According to r²SCAN, trigonal YAgTe2 (P-3m1, No. 164) has an electron effective mass of 0.55 mₑ.
According to GGA-PBEsol, rhombohedral CaCd2ZnTe4 (R3m, No. 160) has an electron effective mass of 0.10 mₑ.
According to r²SCAN, rhombohedral MgLa2SiO6 (R-3, No. 148) has an electron effective mass of 0.89 mₑ.
According to TASK, BeMg3Se4 (I-42m) has an electron effective mass of 0.40 mₑ.
According to HISS, tetragonal CuGa3P2Te2 (P-4m2, No. 115) (remark: doubtful) has an electron effective mass of 0.24 mₑ.
At the r²SCAN level, orthorhombic Na3InP2 (Ibam, No. 72) shows an electron effective mass of 0.16 mₑ.
According to GLLB-SC, cubic ZrSi5N8 (F-43m, No. 216) has an electron effective mass of 0.55 mₑ.
According to optB88-vdW, tetragonal In2SeI4 (I4/mmm, No. 139) has an electron effective mass of 0.42 mₑ.
According to GGA-PBEsol, SrCaZnBiAs (Cmc21) (remark: doubtful: the gap is so narrow that the bands may be inverted) has an electron effective mass of 0.05 mₑ.
According to GGA-PBEsol, orthorhombic Rb2K2Sr3CaSb4 (Fmm2, No. 42) has an electron effective mass of 0.22 mₑ.
According to optB88-vdW, orthorhombic LiInSSe (I212121, No. 24) has an electron effective mass of 0.25 mₑ.
At the HSE level, tetragonal CaHgC4N4S4 (I-4, No. 82) shows an electron effective mass of 1.51 mₑ.
At the GGA-PBEsol level, trigonal BaTeWO6 (P3, No. 143) (remark: doubtful) shows an electron effective mass of 2.75 mₑ.
According to r²SCAN, ScAlN2 (R3m) (at 8 GPa) (remark: doubtful) has an electron effective mass of 1.65 mₑ.
According to GGA-PBEsol, tetragonal MgZn2SSe2 (I-4m2, No. 119) has an electron effective mass of 0.15 mₑ.
According to r²SCAN, orthorhombic SrCdOTe (Cmc21, No. 36) has an electron effective mass of 0.22 mₑ.